Relaxed structures from a DFT study of cyclo[CH(SiH)CHCHCHCH] adsorbed on Si/Ti-terminated C54-TiSi2(131) (axes a < b < c)

They can include metastable forms and reference structures, such as a clean host or a free molecule. Learned potentials proposed many of the starting structures, and made any amorphous part.

A slab (C5H6Si49Ti24), relaxed in rev-vdW-DF2 with the first 36 atoms held:
84
Lattice="11.2998 0 0 -0.3276 9.7828 0 0 0 25" pbc="T T F"
Ti 2.534 0.134 6.02
Si -0.004 1.211 6
Si 8.731 2.317 6.04
Ti 6.192 3.394 6.02
Si 3.653 4.472 6
Si 1.088 5.578 6.04
Ti 9.849 6.655 6.02
Si 7.311 7.733 6
Si 4.746 8.839 6.04
Si 6.667 0.95 6.575
Si 4.103 2.057 6.615
Ti 1.564 3.134 6.596
Si 10.325 4.211 6.575
Si 7.76 5.317 6.615
Ti 5.221 6.395 6.596
Si 2.682 7.472 6.575
Si 0.117 8.578 6.615
Ti 8.879 9.656 6.596
Si 4.083 0.167 8.302
Si 1.518 1.274 8.342
Ti 10.279 2.351 8.322
Si 7.74 3.428 8.302
Si 5.175 4.535 8.342
Ti 2.636 5.612 8.322
Si 0.098 6.689 8.302
Si 8.832 7.796 8.342
Ti 6.294 8.873 8.322
Si 8.189 1.013 8.918
Ti 5.651 2.09 8.898
Si 3.112 3.168 8.878
Si 0.547 4.274 8.918
Ti 9.308 5.351 8.898
Si 6.769 6.428 8.878
Si 4.204 7.535 8.918
Ti 1.666 8.612 8.898
Si 10.427 9.69 8.878
Si 0.525 2.391 10.626
Si 4.175 5.627 10.596
Si 1.635 6.742 10.634
Si 7.809 8.916 10.568
Si 5.576 0.266 10.688
Ti 3.056 1.322 10.662
Si 9.255 3.533 10.698
Ti 6.705 4.591 10.673
Ti 10.371 7.873 10.744
Ti 9.731 1.046 11.206
Si 7.223 2.153 11.157
Si 10.89 5.42 11.195
Ti 5.75 7.546 11.167
Si 3.231 8.635 11.158
Si 4.599 3.256 11.276
Ti 2.088 4.296 11.263
Si 8.261 6.522 11.268
Si 0.982 0.007 11.352
Ti 7.097 0.285 12.849
Si 4.658 1.273 12.888
Ti 10.788 3.575 12.905
Si 5.641 5.71 12.935
Ti 3.19 6.734 12.856
Si 9.085 8.95 12.886
Si 1.992 2.427 13.015
Si 8.339 4.566 12.959
Si 0.855 7.725 12.959
Ti 6.207 3.253 13.428
Ti 9.881 6.588 13.399
Si 4.759 8.607 13.378
Si 11.144 1.167 13.478
Si 8.681 2.141 13.498
Si 3.652 4.286 13.517
Si 7.166 7.581 13.537
Si 1.123 5.361 13.616
Ti 2.574 0.037 13.982
Si 10.81 8.845 14.563
H 5.039 1.085 15.65
C 4.033 0.699 15.794
C 2.845 1.471 15.92
H 2.775 2.553 15.85
H 10.531 8.8 16.037
C 3.373 9.118 16.023
H 4.07 8.287 16.069
C 1.786 0.589 16.218
C 1.981 9.041 16.262
H 0.765 0.892 16.424
H 1.437 8.136 16.522

A slab (C5H6Si49Ti24), relaxed in rev-vdW-DF2 with the first 36 atoms held:
84
Lattice="11.2998 0 0 -0.3276 9.7828 0 0 0 25" pbc="T T F"
Ti 2.534 0.134 6.02
Si -0.004 1.211 6
Si 8.731 2.317 6.04
Ti 6.192 3.394 6.02
Si 3.653 4.472 6
Si 1.088 5.578 6.04
Ti 9.849 6.655 6.02
Si 7.311 7.733 6
Si 4.746 8.839 6.04
Si 6.667 0.95 6.575
Si 4.103 2.057 6.615
Ti 1.564 3.134 6.596
Si 10.325 4.211 6.575
Si 7.76 5.317 6.615
Ti 5.221 6.395 6.596
Si 2.682 7.472 6.575
Si 0.117 8.578 6.615
Ti 8.879 9.656 6.596
Si 4.083 0.167 8.302
Si 1.518 1.274 8.342
Ti 10.279 2.351 8.322
Si 7.74 3.428 8.302
Si 5.175 4.535 8.342
Ti 2.636 5.612 8.322
Si 0.098 6.689 8.302
Si 8.832 7.796 8.342
Ti 6.294 8.873 8.322
Si 8.189 1.013 8.918
Ti 5.651 2.09 8.898
Si 3.112 3.168 8.878
Si 0.547 4.274 8.918
Ti 9.308 5.351 8.898
Si 6.769 6.428 8.878
Si 4.204 7.535 8.918
Ti 1.666 8.612 8.898
Si 10.427 9.69 8.878
Si 0.517 2.39 10.621
Si 4.188 5.631 10.599
Si 1.652 6.737 10.606
Si 7.803 8.917 10.594
Si 5.585 0.268 10.688
Ti 3.048 1.331 10.664
Si 9.254 3.53 10.7
Ti 6.703 4.586 10.679
Ti 10.35 7.859 10.708
Ti 9.735 1.038 11.22
Si 7.225 2.147 11.172
Ti 2.092 4.298 11.219
Si 10.888 5.416 11.197
Ti 5.734 7.563 11.219
Si 3.24 8.672 11.189
Si 4.61 3.252 11.279
Si 8.243 6.527 11.284
Si 0.642 9.777 11.305
Ti 3.181 6.755 12.844
Si 0.81 7.713 12.833
Ti 7.093 0.292 12.88
Si 4.647 1.271 12.918
Ti 10.787 3.562 12.902
Si 8.339 4.579 12.94
Si 2.006 2.463 12.985
Si 5.639 5.702 12.959
Si 9.11 9 12.955
Ti 6.208 3.25 13.448
Si -0.039 1.141 13.451
Si 8.713 2.126 13.506
Si 3.626 4.295 13.518
Ti 9.901 6.605 13.497
Si 7.188 7.582 13.543
Si 4.725 8.62 13.512
Ti 2.186 9.743 13.548
Si 1.147 5.342 13.574
Si 10.903 8.762 14.618
H 10.397 7.245 15.199
H 3.635 0.641 15.855
C 2.572 0.466 16.038
H 2.124 8.028 16.027
C 1.637 8.999 16.111
C 1.607 1.473 16.423
H 1.801 2.545 16.43
C 0.211 9.207 16.474
C 0.418 0.862 16.725
H 10.792 1.359 17.007
H 11.013 8.482 17.127

A slab (C5H6Si49Ti24), relaxed in rev-vdW-DF2 with the first 36 atoms held:
84
Lattice="11.2998 0 0 -0.3276 9.7828 0 0 0 25" pbc="T T F"
Ti 2.534 0.134 6.02
Si -0.004 1.211 6
Si 8.731 2.317 6.04
Ti 6.192 3.394 6.02
Si 3.653 4.472 6
Si 1.088 5.578 6.04
Ti 9.849 6.655 6.02
Si 7.311 7.733 6
Si 4.746 8.839 6.04
Si 6.667 0.95 6.575
Si 4.103 2.057 6.615
Ti 1.564 3.134 6.596
Si 10.325 4.211 6.575
Si 7.76 5.317 6.615
Ti 5.221 6.395 6.596
Si 2.682 7.472 6.575
Si 0.117 8.578 6.615
Ti 8.879 9.656 6.596
Si 4.083 0.167 8.302
Si 1.518 1.274 8.342
Ti 10.279 2.351 8.322
Si 7.74 3.428 8.302
Si 5.175 4.535 8.342
Ti 2.636 5.612 8.322
Si 0.098 6.689 8.302
Si 8.832 7.796 8.342
Ti 6.294 8.873 8.322
Si 8.189 1.013 8.918
Ti 5.651 2.09 8.898
Si 3.112 3.168 8.878
Si 0.547 4.274 8.918
Ti 9.308 5.351 8.898
Si 6.769 6.428 8.878
Si 4.204 7.535 8.918
Ti 1.666 8.612 8.898
Si 10.427 9.69 8.878
Si 5.637 0.214 10.606
Si 0.488 2.395 10.593
Si 4.175 5.65 10.621
Si 7.845 8.891 10.598
Ti 3.036 1.336 10.706
Si 9.243 3.528 10.688
Ti 6.706 4.591 10.663
Si 1.612 6.79 10.7
Ti 10.36 7.846 10.679
Ti 9.72 1.04 11.217
Si 7.225 2.149 11.189
Ti 2.093 4.299 11.22
Si 10.882 5.408 11.172
Ti 5.75 7.558 11.22
Si 3.245 8.676 11.197
Si 0.929 0.004 11.283
Si 4.627 3.254 11.305
Si 8.268 6.511 11.28
Ti 7.165 0.231 12.843
Si 4.793 1.19 12.827
Ti 10.751 3.552 12.88
Si 8.304 4.53 12.921
Ti 3.145 6.822 12.902
Si 0.697 7.84 12.942
Si 1.794 2.475 12.952
Si 5.664 5.721 12.984
Si 9.297 8.963 12.959
Ti 9.865 6.51 13.448
Ti 2.588 0.082 13.498
Si 11.173 1.059 13.544
Si 8.714 2.092 13.508
Si 3.62 4.402 13.453
Si 1.07 5.387 13.506
Si 7.283 7.555 13.517
Ti 6.172 3.215 13.553
Si 4.803 8.602 13.574
Si 3.586 2.243 14.615
H 3.095 0.723 15.197
H 7.336 3.677 15.852
H 5.987 1.369 16.042
C 6.261 3.579 16.028
C 5.569 2.372 16.12
C 5.367 4.652 16.403
H 5.632 5.708 16.394
C 4.167 2.681 16.49
C 4.141 4.124 16.718
H 3.249 4.684 16.993
H 3.608 1.993 17.131

A slab (C5H6Si49Ti24), relaxed in rev-vdW-DF2 with the first 36 atoms held:
84
Lattice="11.2998 0 0 -0.3276 9.7828 0 0 0 25" pbc="T T F"
Ti 2.534 0.134 6.02
Si -0.004 1.211 6
Si 8.731 2.317 6.04
Ti 6.192 3.394 6.02
Si 3.653 4.472 6
Si 1.088 5.578 6.04
Ti 9.849 6.655 6.02
Si 7.311 7.733 6
Si 4.746 8.839 6.04
Si 6.667 0.95 6.575
Si 4.103 2.057 6.615
Ti 1.564 3.134 6.596
Si 10.325 4.211 6.575
Si 7.76 5.317 6.615
Ti 5.221 6.395 6.596
Si 2.682 7.472 6.575
Si 0.117 8.578 6.615
Ti 8.879 9.656 6.596
Si 4.083 0.167 8.302
Si 1.518 1.274 8.342
Ti 10.279 2.351 8.322
Si 7.74 3.428 8.302
Si 5.175 4.535 8.342
Ti 2.636 5.612 8.322
Si 0.098 6.689 8.302
Si 8.832 7.796 8.342
Ti 6.294 8.873 8.322
Si 8.189 1.013 8.918
Ti 5.651 2.09 8.898
Si 3.112 3.168 8.878
Si 0.547 4.274 8.918
Ti 9.308 5.351 8.898
Si 6.769 6.428 8.878
Si 4.204 7.535 8.918
Ti 1.666 8.612 8.898
Si 10.427 9.69 8.878
Si 0.526 2.372 10.602
Si 9.293 3.479 10.61
Si 4.159 5.657 10.609
Si 7.828 8.909 10.626
Si 5.593 0.274 10.698
Ti 3.044 1.335 10.683
Ti 6.703 4.599 10.716
Si 1.61 6.782 10.682
Ti 10.361 7.848 10.674
Ti 9.733 1.03 11.215
Si 7.225 2.16 11.202
Ti 2.078 4.3 11.189
Si 10.888 5.395 11.159
Ti 5.741 7.57 11.238
Si 3.237 8.678 11.17
Si 4.608 3.265 11.285
Si 8.279 6.517 11.307
Si 0.619 9.781 11.274
Ti 10.818 3.511 12.845
Ti 7.12 0.326 12.902
Si 4.673 1.33 12.945
Si 8.416 4.437 12.854
Si 5.542 5.716 12.945
Ti 3.131 6.818 12.88
Si 0.691 7.803 12.888
Si 1.979 2.463 12.964
Si 9.301 8.983 13.018
Ti 2.539 0.007 13.444
Si 11.26 1.037 13.5
Si 3.526 4.335 13.468
Si 1.095 5.364 13.492
Ti 9.892 6.474 13.5
Si 7.191 7.72 13.514
Si 4.686 8.698 13.501
Si 8.814 2.062 13.556
Ti 6.209 3.341 13.555
Si 7.679 5.762 14.684
H 9.215 6.113 15.239
H 4.825 4.905 15.902
H 5.269 2.272 15.954
C 5.784 4.414 16.047
C 6.019 3.052 16.104
C 7.042 5.128 16.404
C 7.386 2.833 16.546
H 7.849 1.854 16.655
C 7.986 4.039 16.769
H 9.018 4.203 17.072
H 6.951 5.987 17.086

A slab (C5H6Si49Ti24), relaxed in rev-vdW-DF2 with the first 36 atoms held:
84
Lattice="11.2998 0 0 -0.3276 9.7828 0 0 0 25" pbc="T T F"
Ti 2.534 0.134 6.02
Si -0.004 1.211 6
Si 8.731 2.317 6.04
Ti 6.192 3.394 6.02
Si 3.653 4.472 6
Si 1.088 5.578 6.04
Ti 9.849 6.655 6.02
Si 7.311 7.733 6
Si 4.746 8.839 6.04
Si 6.667 0.95 6.575
Si 4.103 2.057 6.615
Ti 1.564 3.134 6.596
Si 10.325 4.211 6.575
Si 7.76 5.317 6.615
Ti 5.221 6.395 6.596
Si 2.682 7.472 6.575
Si 0.117 8.578 6.615
Ti 8.879 9.656 6.596
Si 4.083 0.167 8.302
Si 1.518 1.274 8.342
Ti 10.279 2.351 8.322
Si 7.74 3.428 8.302
Si 5.175 4.535 8.342
Ti 2.636 5.612 8.322
Si 0.098 6.689 8.302
Si 8.832 7.796 8.342
Ti 6.294 8.873 8.322
Si 8.189 1.013 8.918
Ti 5.651 2.09 8.898
Si 3.112 3.168 8.878
Si 0.547 4.274 8.918
Ti 9.308 5.351 8.898
Si 6.769 6.428 8.878
Si 4.204 7.535 8.918
Ti 1.666 8.612 8.898
Si 10.427 9.69 8.878
Si 0.512 2.38 10.627
Si 4.187 5.63 10.602
Si 1.649 6.734 10.604
Si 7.816 8.918 10.608
Si 5.593 0.263 10.682
Ti 3.044 1.325 10.674
Si 9.25 3.539 10.712
Ti 6.705 4.605 10.691
Ti 10.366 7.856 10.693
Ti 9.724 1.047 11.248
Si 7.225 2.164 11.166
Ti 2.1 4.278 11.194
Si 10.878 5.422 11.223
Ti 5.731 7.56 11.174
Si 3.243 8.659 11.156
Si 4.61 3.254 11.262
Si 8.282 6.524 11.295
Si 0.631 9.769 11.308
Ti 3.18 6.77 12.833
Si 0.773 7.687 12.81
Ti 7.117 0.311 12.879
Si 4.672 1.278 12.901
Ti 10.79 3.578 12.911
Si 9.187 8.957 12.937
Si 1.982 2.46 13.02
Si 8.345 4.633 13.007
Si 5.657 5.738 12.988
Ti 6.198 3.275 13.431
Si 11.169 1.197 13.527
Si 8.667 2.206 13.5
Si 3.638 4.284 13.473
Si 1.223 5.271 13.529
Si 7.123 7.631 13.451
Si 4.743 8.636 13.485
Ti 2.239 9.717 13.502
Ti 9.909 6.632 13.718
Si -0.003 8.993 14.642
H 1.525 9.223 15.237
H 7.951 5.881 15.919
C 8.917 6.378 15.941
C 9.124 7.756 15.948
H 10.357 4.646 16.002
C 10.199 5.723 15.999
H 8.345 8.514 15.968
C -0.106 6.69 16.068
H 0.963 6.499 16.152
C 10.577 8.059 16.169
H 10.79 8.586 17.12
